DFT results

Within GW (G0W0@PBE), zinc-blende Si0.5Ge0.5 is found to have a calculated E_g of 1.0 eV. Measurements on Si0.5Ge0.5 (alloy, amorphous) find an optical gap of 1.43 eV (film, hydrogenated a-Si,Ge:H, about 50 at.% Ge, magnetron sputtered, Tauc plot).